Simulation summary

According to transition-state theory on r²SCAN+rVV10, the reaction HfCp(NMe2)3 → Hf(NMe2)3* + C5H5* (HfCp(NMe2)3 = (cyclopentadienyl)tris(dimethylamido)hafnium) on Ru(0001) surface with a full monolayer of hydrogen adsorbed at fcc sites (lateral cell area 1.01 nm², under 10 Pa of gas) (remark: this method missed its lab check on sticking probabilities; a lower, reacted state exists; another reaction may be faster; crowded by its periodic images; with estimated vibrations) has a log10 of the prefactor of the reaction from the adsorbed state in s⁻¹ (250 °C) of 13.3 and a log10 of the rate constant of the reaction from the adsorbed state in s⁻¹ (250 °C) of -4.5. According to optB88-vdW//r²SCAN+rVV10, the reaction MoF6 → MoF5* + F* at a full inhibitor layer of butylphosphonic acid (bound by BuPO3H2 + OH* → PC4H10O3* + H2O; 5.4 per nm²), less one molecule per cell, on a-Al2O3 with a surface OH coverage of 7.2 per nm² (1.11 nm² periodic slab model) (remark: not checked against measurements; one patch of a glass that a learned potential made; the reference layer relaxed to a lower form; the slab has a lower form) has a reaction energy (from the separated reactants to the adsorbed products) of -1.22 eV. At the harmonic transition-state theory on r²SCAN+rVV10//rev-vdW-DF2 level, the dissociation of adsorbed HCOOH into adsorbed HCOO and H on Cl-precovered Rh(111) (6.0 Cl atoms per nm²) (periodic surface cell of 1.01 square nanometres) (remark: the same calculation in rev-vdW-DF2 missed its lab check on clean surfaces' barriers; any barrier to entering the layer is left out; the slab's lower magnetic state isn't used) shows a log10 of the reaction probability per collision from the gas (300 °C, if the layer doesn't block it) of -0.3. At the RPBE level, Ta migration by the vacancy mechanism in Mo (space group Im-3m) (path: the lowest for long-range travel, on Mo's site, paired with a vacancy of Mo) shows a migration barrier of 1.28 eV. According to r²SCAN-D4//ωB97X-D3(BJ), the gas-phase dissociative ionization e⁻ + WCp(CO)2(NO) → WCp(CO)(NO)⁺ + CO + 2 e⁻ (remark: not checked against measurements) has a thermochemical threshold energy at 0 K of 10.02 eV. At the ωB97M-V//r²SCAN+rVV10 level, the reaction O-H* + Hf(NEt2)4 → O-Hf(NEt2)3* + HNEt2 (first ligand exchange) on α-cristobalite SiO2(101) with 4.9 single silanols per nm² (1.63 nm² cell) (remark: not checked against measurements) shows an adsorption energy before reaction (negative if bound) of -1.24 eV, a reaction energy (from the separated reactants to the separated products, at the best site found) of -2.21 eV and a reaction energy (from the separated reactants to the adsorbed products, before desorption) of -2.47 eV. At the PBE0-D3(BJ)/SMD//B3LYP-D4 with no outer waters and a literature proton hydration energy level, the aqueous equilibrium [LaF5]²⁻ + H2O ⇌ [LaF5(OH)]³⁻ + H⁺ (remark: the same calculation in ωB97M-V/SMD missed its lab check; the method's mean absolute error on like measurements is 4.1 log units) shows a pKa at 25 °C of 23.4. According to LAK on r²SCAN geometries, an O atom (bonded to 1 In, 1 Ga and 2 Zn; 3.09 Å from the defect) at interstitial H (charge -1; as H on metal; nearest metals In at 1.8 Å, In at 2.0 Å, Zn at 3.0 Å, Zn at 3.0 Å and Zn at 3.2 Å) in amorphous In-Ga-Zn oxide (In:Ga:Zn = 1:1:4) (remark: such values missed their lab check; a learned potential made the glass; usually not the lowest form at this charge; includes a lasting rearrangement of the glass) has a quadrupole coupling C_Q of ¹⁷O of 2.86 MHz. At the r²SCAN on r²SCAN+rVV10 geometries level, a surface O atom (bonded to H, and to P of the adsorbate; 1.8 Å above the adsorbate-free surface's top heavy atom) beside reacted PH3 (split into HP (on Ir and O), OH (with O from the slab, with no bond to the surface) and H (on Ir)) on Ir(111)-(2×2)-O (θ = 1/4, fcc sites) (adsorption density 0.98 nm⁻²) (remark: other products may be lower) shows a Bader charge of O (ground state) of -1.38 e and a Bader charge of O (with the core hole, counting its charge) of -0.89 e. At the HSE06 on r²SCAN geometries level, an O atom (bonded to 1 In, 1 Ga and 1 Zn; 3.48 Å from the defect) at an O vacancy holding one H (charge -1; as H on metal; the missing O was bonded to 1 In and 2 Zn; nearest metals In at 1.7 Å, Zn at 1.8 Å, Zn at 1.9 Å, Zn at 2.5 Å and Zn at 3.2 Å) in a-InGaZnO4 at a low density of 5.24 g/cm³ (remark: such values missed their lab check; a learned potential made the glass; metals trap two of the electrons, and in HSE06 such forms are almost never as stable as charge +1) shows a quadrupole coupling C_Q of ¹⁷O of 5.70 MHz. At the HSE06 on r²SCAN geometries level, the (112) APB in As1 B1 (space group F-43m, No. 216) (arithmetic mean for a pair of non-identical boundaries, recurring at 30 Å intervals) (remark: not checked against measurements) shows a theoretical band gap narrowing of 0.598 eV, a valence band edge relative to the perfect crystal's of 0.152 eV, a conduction band edge relative to the perfect crystal's of -0.446 eV and a theoretical band gap without the fault of 1.827 eV. According to LAK ΔSCF on r²SCAN geometries, an O atom (neighbours Ga at 1.88 Å (which has 4 O), Zn at 1.98 Å (4 O), Zn at 2.10 Å (4 O), In at 2.25 Å (5 O)) in amorphous indium gallium zinc oxide with an atomic ratio of In:Ga:Zn = 1:3:6 (melt-quench model no. 2, without defects) (remark: not checked against measurements; a learned potential made the glass) has a core-level O 1s binding-energy shift (relative to its element's mean in the defect-free film) of 0.46 eV. According to scalar-relativistic Hartree-Fock, an isolated pair of neutral V and Zr atoms (lowest electronic state found, spin-unrestricted) (remark: unlike r2SCAN's) has a net number of unpaired spins (0.25 Å apart) of 3, a net number of unpaired spins (0.45 Å apart) of 3, a net number of unpaired spins (1.3 Å apart) of 3, a net number of unpaired spins (1.4 Å apart) of 3, a net number of unpaired spins (1.5 Å apart) of 3 and a net number of unpaired spins (1.8 Å apart) of 1. At the r²SCAN+rVV10 level, the reaction MoCl5 → MoCl4* + Cl* at a full inhibitor layer of aniline (bound by aniline → C6H6N* + ½ H2; 2.0 per nm²) on bare W(110) surface (1.48 nm² periodic slab model) (remark: not checked against measurements; an unconfirmed saddle; other bonds change too) shows a transition-state energy (relative to the separated reactants) of -4.89 eV and a shift of the transition-state energy by the inhibitor (inhibited less uninhibited surface, each at its best site) of 1.87 eV. According to r2SCAN, a Ga atom (bonded to 6 O; 2.52 Å from the defect) at interstitial H (charge +1; as a hydroxyl; nearest metals Ga at 2.3 Å, In at 2.4 Å, Ga at 2.5 Å, Ga at 2.8 Å and In at 3.0 Å) in amorphous indium gallium zinc oxide with an atomic ratio of In:Ga:Zn = 2:1:1 (remark: not checked against measurements; a learned potential made the glass; without the cell's charged background, about 0.2 eV higher per unit of positive charge; with the core hole its sign may differ) has an initial-state Ga 1s binding-energy shift (relative to its element's mean in the defect-free film) of 0.30 eV and an initial-state Ga 1s binding-energy shift (relative to the same atom without the defect) of 0.24 eV. According to ωB97M-V//ωB97X-D3(BJ), the dissociation of NbFCl2⁻ into NbFCl and Cl⁻ in the gas phase (remark: not checked against measurements) has a dissociation energy at 0 K of 2.58 eV. According to r2SCAN, an O atom (bonded to 2 In, 1 Ga and 1 Zn; 2.43 Å from the defect) at an O vacancy holding one H (charge -1; as H on metal; the missing O was bonded to 2 In and 2 Ga; nearest metals In at 2.0 Å, In at 2.3 Å, Ga at 2.3 Å, Ga at 2.3 Å and In at 2.9 Å) in amorphous indium gallium zinc oxide with an atomic ratio of In:Ga:Zn = 3:2:1 (remark: not checked against measurements; a learned potential made the glass; it may ionize in a larger cell; metals trap two of the electrons, and in HSE06 such forms are almost never as stable as charge +1; without the cell's charged background, about 0.2 eV higher per unit of positive charge; with the core hole its sign may differ) has an initial-state O 1s binding-energy shift (relative to its element's mean in the defect-free film) of 0.17 eV and an initial-state O 1s binding-energy shift (relative to the same atom without the defect) of -0.22 eV. At the r2SCAN level, an O atom (bonded to 4 In; 2.92 Å from the defect) at an O vacancy (charge +2; the missing O was bonded to 1 In and 2 Ga; nearest metals Ga at 1.8 Å, In at 2.3 Å, Ga at 2.7 Å, Ga at 2.8 Å and In at 3.2 Å) in indium gallium oxide (amorphous, 1 In per 1 Ga) (remark: such values missed their lab check; a learned potential made the glass; includes a lasting rearrangement of the glass) shows a quadrupole coupling C_Q of ¹⁷O of 1.88 MHz and a field-gradient asymmetry η of 0.54. According to LAK + Boltzmann transport with a constant relaxation time, Al3 Cu2 (space group P-3m1, No. 164) (geometry optimized at the r²SCAN level) (remark: the same calculation in r2SCAN missed its lab check on Hall coefficients for a constant mean free path) has an ordinary weak-field Hall coefficient at 295 K (negative if electron-like) (field along a) of 2.25 ×10⁻¹⁰ m³/C, an ordinary weak-field Hall coefficient at 295 K (negative if electron-like) (field along c) of 1.74 ×10⁻¹⁰ m³/C and an ordinary weak-field Hall coefficient at 295 K (negative if electron-like) (averaged over directions) of 2.08 ×10⁻¹⁰ m³/C. According to harmonic transition-state theory on optB88-vdW//rev-vdW-DF2, surface decomposition of CHOH* to HCO* + H* on the Al termination of RuAl(100) (remark: the same calculation in rev-vdW-DF2 missed its lab check on barriers) has a log10 of the forward rate constant in s⁻¹ (200 °C) of 7.4, a log10 of the forward rate constant in s⁻¹ (300 °C) of 8.4, a log10 of the forward rate constant in s⁻¹ (400 °C) of 9.1 and a log10 of the backward rate constant in s⁻¹ (300 °C, per site at unit coverages) of -1.4. At the r2SCAN level, a Ga atom (bonded to 5 O; 3.88 Å from the defect) at interstitial H (charge +1; as a hydroxyl; nearest metals Ga at 2.5 Å, In at 2.7 Å, Ga at 2.8 Å, In at 3.1 Å and Ga at 3.2 Å) in amorphous indium gallium zinc oxide with an atomic ratio of In:Ga:Zn = 1:4:1 (remark: such values missed their lab check; a learned potential made the glass) shows a quadrupole coupling C_Q of ⁷¹Ga of -16.6 MHz and a field-gradient asymmetry η of 0.64. At the r2SCAN level, interstitial Mn in HfO2 (space group Pca21) (in the lowest form on its migration path) (remark: a rival form or path lies close; not checked against measurements) shows a relaxation volume (charge 0) of 9.9 Å³. According to HSE06, C49 HfSi2 (space group Cmcm) (remark: not checked against measurements) has a Fermi surface area summed over both spins of 13.7 Å⁻², a mean Fermi velocity of 7.95 ×10⁵ m/s and a density of states at the Fermi level of 0.191 states/(eV atom). At the r²SCAN on r²SCAN+rVV10 geometries level, a Hf atom (in Cl3Hf; bonded to 3 Cl, and to 2 O of the surface) of the adsorbed product of the step O-H* + HfCl4 → O-HfCl3* + HCl on hydroxylated wurtzite ZnO(0001) (5.6 bridging OH/nm²) (adsorption density 0.92 nm⁻²) (remark: the slab has an unscreened polarization field; the product may have lower forms) shows a Bader charge of Hf (ground state) of 2.43 e, a Bader charge of Hf (with the core hole, counting its charge) of 2.51 e and an adsorbate's gain of Bader electrons with the core hole (which overstates the charge transfer) of 0.52. According to rev-vdW-DF2, Hf-site Nb in free-standing 1T-HfS2 single layer (remark: not checked against measurements) has a formation energy when neutral (from bcc Nb and hcp Hf) of 2.29 eV. At the r2SCAN level, P42/nmc-phase ZrO2 whose cation sites are 6.25% Y and whose O sites are 1.56% vacant, the vacancies compensating the dopant (epitaxial constraint: polar phase (111), biaxial strain +2%, orientation of lowest energy for this phase, 1 SQS, Zr30Y2O63) (remark: the same calculation in r2SCAN+rVV10 missed its lab check; the tetragonal cell is distorted, and is tetragonal only on average; functionals disagree widely) shows a mean static permittivity (at fixed strain) of 79.2, a static permittivity normal to the film (at fixed strain, with its fourfold axis at about 55° to the film's normal) of 41.3, a lowest principal static permittivity (at fixed strain) of 21.6, a middle principal static permittivity (at fixed strain) of 56.8 and a highest principal static permittivity (at fixed strain) of 159.2. At the HSE06 + Boltzmann transport with a constant mean free path level, Ni2 Sn1 Ti1 (space group Fm-3m, No. 225) (geometry optimized at the r²SCAN level) (remark: the same calculation in r2SCAN missed its lab check; the lattice has imaginary phonons at 295 K in one or more functionals) shows an ordinary weak-field Hall coefficient at 295 K (negative if electron-like) of 3.48 ×10⁻¹⁰ m³/C. At the r²SCAN with HSE06 band edges level, the Ti_{i} defect in rutile SnO2 (space group P4_2/mnm, No. 136) (remark: a lower state may be missing; a further charge may be stable) shows a highest stable charge of 4 e and a lowest stable charge of 2 e. At the HSE06 (relaxed in HSE06) + transition-state theory with r²SCAN prefactors level, interstitial H in amorphous In-Ga-Zn oxide (In:Ga:Zn = 2:2:1) (mean over sites) (remark: a learned potential made the glass; not checked against measurements; in r2SCAN it would probably ionise first at some sites) shows a log10 of the lowest-barrier hop's rate per second (charge -1, H moves among the metals, at 100 °C) of 4.4, a log10 of the lowest-barrier hop's rate per second (charge -1, H moves among the metals, at 250 °C) of 6.8 and a log10 of the lowest-barrier hop's rate per second (charge -1, H moves among the metals, at 400 °C) of 8.2. According to CCSD(T)//ωB97X-D3(BJ), the gas-phase dissociative electron attachment e⁻ + InMe(OSiH3) → In(OSiH3)⁻ + CH3 (remark: not checked against measurements) has a thermochemical threshold energy at 0 K of 0.15 eV. According to rev-vdW-DF2//r²SCAN+rVV10, the etch reaction AlF3(s) + HCl(g) → AlF2Cl(g) + HF(g) of AlF3 bulk (space group R-3c) (remark: only r2SCAN+rVV10 has a lab check's verdict) has an overall reaction energy per atom removed of 3.07 eV. At the HSE06 level, Bi-doped polar orthorhombic HfO2 (Pca2₁) with Bi on 12.5% of cation sites and charge-compensating vacancies on 3.12% of O sites (no applied stress, random alloy modelled by one Hf28Bi4O62 SQS, single-domain, axis convention: 1 the longest axis, 3 parallel to P on the fluorite-referenced branch) (remark: not checked against measurements) shows an elastic constant C11 of 246 GPa, an elastic constant C22 of 340 GPa, an elastic constant C33 of 335 GPa, an elastic constant C23 of 116 GPa, an elastic constant C13 of 68 GPa and an elastic constant C12 of 109 GPa.